r2SCAN+rVV10 predicts that a C atom (in C3H10AlN; bonded to 3 H and N; one of 3 alike) of reacted AlH3(NMe3) (split into C3H11AlN (on Ni and Si) and H (on Si)) on pristine (010) facet of Pnma NiSi (smallest lattice constant b) (coverage 0.89 per nm²) (remark: the thin slab distorts; the surface is metastable, as it has a lower form; other products may be lower) has an interatomic distance between bonded C and H atoms of 1.09 Å, an interatomic distance between bonded C and N atoms of 1.48 Å and a z coordinate relative to the highest non-hydrogen atom of the slab without adsorbate of 3.7 Å. rev-vdW-DF2 gives O on B's site in free-standing monolayer h-BN (remark: the same atoms are lower as another defect; the conduction band edge is a weakly bound state; such values missed their lab check) a (+1/0) level's depth below the conduction band minimum of 4.65 eV and a (0/−1) level's depth below the conduction band minimum of 1.70 eV. PBEsol gives randomly placed Si atoms on Ir sites in IrSi (Pnma) (12.0 per 100 lattice sites, or 24% of the Ir sites) (remark: a cell changed shape, which a film might not allow) a density ρ of 10.3 g/cm^3 and a volume change relative to the perfect crystal with the same number of lattice sites (uncertainty at least 0.5 percentage points) of 3.4 %. RPBE//r2SCAN+rVV10 gives the reaction SiH2Cl2(g) → SiHCl2* + H* (dissociative adsorption; SiHCl2 goes to the Si adatom and H to the Si rest atom) at an adatom and the nearest rest atom (bare Si and bare Si) on clean Si(111)-(2×2) with adatoms (1.54 nm² cell) (remark: not checked against measurements) an adsorption energy prior to reaction, negative for binding of 0.18 eV and an E_rxn (product vs. separated reactants) of -1.39 eV. PBEsol on r2SCAN geometries gives slip by 1/6[11-2] on the (111) plane in beryllium telluride (F-43m) (in the glide set, beside an intrinsic fault, as in twinning) (remark: not checked against measurements) an unstable SFE with respect to the perfect crystal, out-of-plane relaxation only of 926 mJ/m² and a generalised planar fault energy at full slip, measured from the fault-free crystal, with relaxation restricted to the normal direction of 11.0 mJ/m². binary-encounter-Bethe (BEB) theory on Hartree-Fock orbitals with an ωB97M-V threshold predicts that gaseous ZnCl(OCH2CF3) (name: chloro(2,2,2-trifluoroethoxo)zinc) (remark: not checked against measurements) has a maximum of the total ionization cross section σ_ion(E) for electron collisions of 12.8 Å² and an electron energy at which the ionization cross section peaks of 100 eV. scalar-relativistic PBE0 predicts that a pair of neutral Ga and As atoms in vacuum (lowest electronic state found, head-on collision, by centre-of-mass energy) (remark: not checked against measurements) has an apsis of the collision at 1 eV of 1.791 Å, an apsis of the collision at 3 eV of 1.681 Å, an apsis of the collision at 10 eV of 1.487 Å, an apsis of the collision at 30 eV of 1.263 Å, an apsis of the collision at 100 eV of 1.007 Å and an apsis of the collision at 300 eV of 0.799 Å. harmonic transition-state theory on r2SCAN+rVV10//rev-vdW-DF2 predicts that cyclo[C(CH2CH3)CH2CH2CH2CH]* to cyclo[C(CH2CH3)CH2CH2CHCH]* + H* over Ni-terminated δ-Ni2Si(100) (axes b < a < c) (remark: the same calculation in rev-vdW-DF2 missed its lab check on barriers) has a log10 kf(200 °C) in s⁻¹ of 5.3, a log10 kf(300 °C) in s⁻¹ of 6.7, a log10 kf(400 °C) in s⁻¹ of 7.7, a log10 kb (s⁻¹ per site, unit coverages) at 300 °C of 8.2 and a log10 of the reactive sticking probability at 300 °C of 0.0. PBE0-D3(BJ)/SMD//B3LYP-D4 predicts that Ge-Si bond oxidation by H2O2 + NH3 in water (SiGe, cluster model GeH2(SiH3)-SiH3) (3 further explicit waters, etchant at 1 mol/L, its parts already together, multistep oxidation) (remark: this method missed its lab check) has a complexation free energy at 25 °C (reactant complex minus separated reactants) of 27.2 kJ/mol, a free energy of the Si–O bond-forming transition state TS1 relative to the isolated reactants at 25 °C of 59.1 kJ/mol, a free energy at 25 °C of the 1st intermediate, before bond scission, taking the separated reactants as zero of 49.9 kJ/mol, a ΔG of TS2 vs. separated reactants (Ge–Si cleavage, 25 °C) of 78.9 kJ/mol, a ΔG(separated reactants → intermediate 2) at 25 °C (bond cleavage with no replacement) of 59.0 kJ/mol and a product-complex free energy at 25 °C, referenced to the free reactants of -374.7 kJ/mol. ωB97M-V//ωB97X-D3(BJ) predicts that the gas-phase dissociation TaCl3(OiPr)⁻ → TaCl3⁻ + OiPr (remark: not checked against measurements; spin-contaminated; a ground state's spin is unsure) has a 0 K dissociation energy of 4.86 eV. r2SCAN+rVV10 predicts that wurtzite AlN with Zn on 18.8% of the cation sites and compensating vacancies on 6.25% of the N sites (stress-free, one quasi-random Al39Zn9N45 cell) (remark: this method missed its lab check) has a high-frequency dielectric constant perpendicular to the c axis of 4.55 and an ion-clamped dielectric constant parallel to c of 4.88. ωB97M-V/C-PCM//B3LYP-D4 predicts that HCl attack on a Ge(SiH3)(OH)2-SiH3 cluster representing SiGe with Ge–Si bond rupture in aqueous medium (3 further explicit waters, etchant at 1 mol/L, its parts already together, direct path with no adduct) (remark: this method missed its lab check; the change with temperature is unreliable; ωB97M-V's barriers for Ge and SiGe are far above those from measured etch rates) has a decadic logarithm of the Eyring–Polanyi rate per bond in s⁻¹ at 80 °C with the pre-formed etchant complex at 1 mol dm⁻³ of -11.6. HSE06 gives a Ge dangling bond (backed by two Si and one Ge) near the interface of SiO2 on relaxed Si0.75Ge0.25(001) (1.4 Å into the Si0.75Ge0.25 from interface 1) (remark: one site in one model; this method failed its lab check on Si and SiC) an E(+1/0) − EV, with EV of Si0.75Ge0.25 of 0.16 eV, an EC − Et (+1/0, Si0.75Ge0.25) of 0.84 eV, a Fermi level above the amorphous SiO2 VBM at which charge states +1 and 0 have equal formation energy of 4.32 eV, an E_CBM(a-SiO2) − ε(+1/0) of 3.15 eV, an E(0/-1) − EV, with EV of Si0.75Ge0.25 of 0.79 eV and an EC − Et (0/-1, Si0.75Ge0.25) of 0.22 eV. RPBE//rev-vdW-DF2 predicts that the reaction Hf(N(CH3)2)2N* + H* → Hf(N(CH3)2)N* + HN(CH3)2* on Hf/N-terminated HfN(100) (remark: the program warned about an electronic state; the saddle is only one stage's, and another may be higher; a much lower path may exist; DFT didn't follow the whole path) has an activation barrier from reactants adsorbed at infinite separation of 2.56 eV. r2SCAN predicts that a Zn atom (bonded to 4 O; 3.49 Å from the defect) at interstitial H (charge -1; as a hydroxyl; nearest metals Ga at 2.2 Å, In at 2.5 Å, Zn at 2.6 Å, Ga at 2.7 Å and Ga at 2.8 Å) in amorphous InGaZnO4 quenched at 3 K/ps (remark: not checked against measurements; a learned potential made the glass; it may ionize in a larger cell; metals trap two of the electrons, and in HSE06 such forms are almost never as stable as charge +1; includes a lasting rearrangement of the glass; without the cell's charged background, about 0.2 eV higher per unit of positive charge; with the core hole its sign may differ) has an initial-state contribution to the Zn 1s binding energy shift from the average over Zn atoms in the defect-free film of 0.24 eV and a Zn 1s BE shift (initial state only, same atom, defective minus pristine) of 0.01 eV. CCSD(T)//ωB97X-D3(BJ) gives dissociative electron capture by gaseous WHF3 to give WHF2⁻ and atomic fluorine (remark: not checked against measurements; a ground state's spin is unsure) a thermochemical threshold Eth(0 K) of 4.30 eV.